Computed values

Within DFT (r2SCAN), an O atom (bonded to 1 In and 3 Zn; to 2 In and 2 Zn without the defect; 3.21 Å from the defect) at an O vacancy holding two H (charge 0; as two H on metals; the missing O was bonded to 1 In, 1 Ga and 2 Zn; nearest metals Ga at 1.9 Å, Zn at 2.1 Å, Zn at 3.1 Å, In at 3.3 Å and In at 3.4 Å) in amorphous InGaZnO4 (cooled at 270 K/ps) (remark: such values missed their lab check; a learned potential made the glass; includes a lasting rearrangement of the glass) is found to have a ¹⁷O quadrupole coupling constant (C_Q) of 1.81 MHz and an EFG asymmetry parameter η of 0.74.